{"compound": "(110)-oriented ZrSi2-type hafnium digermanide surface", "system": "14.7 Å film", "method": "HLE17", "electronic density of states near the Fermi level (within about 0.2 eV) [states/eV per atom]": 0.270}
{"compound": "BaTlAs", "space_group": "P3m1, no. 156", "system": "Zn incorporated on the Tl sublattice (Zn(Tl)), 1 in 9", "method": "HSE06", "remark": "doubtful: it includes the strain energy of another functional's geometry", "substitution energy [eV]": 0.61}
{"compound": "Mg3Gd2Ni2", "space_group": "Cmmm", "system": "(110) surface, 11.4 Å film", "method": "HSE06", "remark": "doubtful: it includes the strain energy of another functional's geometry", "E_surf [J/m^2]": 1.05}
{"compound": "Sc3InN4", "space_group": "I4/mmm, no. 139", "system": "Sn incorporated on the In sublattice (Sn(In)), 1 in 4", "method": "PBEsol", "remark": "doubtful", "substitution energy [eV]": 0.32}
{"compound": "Au5Ag", "space_group": "Cmmm, no. 65", "system": "Pd incorporated on the Ag sublattice (Pd(Ag)), 1 in 6", "method": "HSE06", "substitution energy [eV]": -0.30}
{"compound": "(001)-oriented CeRuSn surface", "space_group": "C2/m, no. 12", "system": "19.2 Å film", "method": "PBEsol", "work function Φ [eV]": 4.15}
{"compound": "(100)-oriented YCoSi surface", "space_group": "P4/nmm, no. 129", "system": "7.8 Å film", "method": "r2SCAN+rVV10", "work function Φ [eV]": 3.44}
{"compound": "Sc3Pt2Sn3", "space_group": "P-62m", "system": "(10-10) surface, 19.3 Å film", "method": "r2SCAN+SOC", "work function Φ [eV]": 3.89}
{"compound": "(001)-oriented AcBr2I surface", "space_group": "Cmcm, no. 63", "system": "9.5 Å film", "method": "PBEsol", "calculated bandgap energy [eV]": 3.30}
{"compound": "BaSrBi4O8", "space_group": "Cm, no. 8", "method": "rev-vdW-DF2", "enthalpy of formation [eV atom⁻¹]": -1.87}
{"compound": "InGa6P3As4", "space_group": "P1, no. 1", "method": "r2SCAN", "a-axis lattice constant [angstrom]": 3.978, "length of lattice vector b [angstrom]": 6.901, "c-axis lattice parameter [angstrom]": 11.97}
{"compound": "(010)-oriented CuCdGaS3 surface", "space_group": "Cm, no. 8", "system": "7.7 Å film", "method": "HSE06", "calculated Eg (direct) [eV]": 2.428}
{"compound": "AlB2SbAs2", "space_group": "Cm", "method": "HSE06", "remark": "doubtful: it relaxed to a cell whose proportions differ from the given one's by over 8%", "electronic density of states near the Fermi level (within about 0.4 eV) [states/eV per atom]": 0.047}
{"compound": "Mg5Pt3", "space_group": "I4/mcm", "method": "HISS", "calculated bandgap energy [eV]": 0.00}
{"compound": "In3AlAs4", "space_group": "Cm, no. 8", "system": "Fe incorporated on the Al sublattice (Fe(Al)) (site 2 of 2), 1 in 6", "method": "PET-OMat-S (machine-learned potential)", "substitution energy [eV]": 2.08}
{"compound": "(11-20)-oriented Rb2LiRhH6 surface", "space_group": "P-3m1, no. 164", "system": "8.9 Å film", "method": "HISS", "ionization potential (IP) [eV]": 5.74}